| crystal | method | remark | log k upper limit (base 10, k in s⁻¹) at 300 °C and 100 Pa N2 |
|---|---|---|---|
| the gas-phase reaction Al(CH3CH(CH3)O)(CH3)2 → Al(CH3)2 + CH3CH(CH3)O | a collision-limit estimate on r²SCAN-D4//PBE0-D3(BJ) with Lindemann falloff | not checked against measurements | -23.3 |